Calculated properties

Task: estimate the DFT (r2SCAN) result for ordered Hf0.5Zr0.5Rh [Cmcm].
Answer: resistivity times mean free path along worst axis 45.5 ×10⁻¹⁶ Ω m²

Q: What does DFT (r2SCAN) give for La3Ir3Zn2 [Cmcm]?
A: The resistivity times mean free path along worst axis is 33.1 ×10⁻¹⁶ Ω m².

Task: estimate the DFT (r2SCAN) result for Mg2PtSi [P63/mmc].
Answer: resistivity times mean free path along worst axis 55.7 ×10⁻¹⁶ Ω m²

Task: estimate the DFT (r2SCAN) result for Mg2CuAuAs2 [Pm].
Answer: resistivity times mean free path along worst axis 515 ×10⁻¹⁶ Ω m²